Simulation summary

## bare (0001) face of ruthenium, tris(acetylacetonato)rhodium adsorbed, slab cell with a surface area of 1.57 nm²
r²SCAN+rVV10 results
remark: crowded by its periodic images; the adsorbed molecule has a nearly broken bond
shortest distance from the molecule's Rh to the surface's Ru: 2.57 Å
shortest distance from the molecule's O to the surface's Ru: 2.07 Å
shortest distance from the molecule's C to the surface's Ru: 2.21 Å
elongation of the molecule's most stretched Rh-O bond on adsorption: 109 %
net Bader charge of the adsorbed molecule: -1.23 e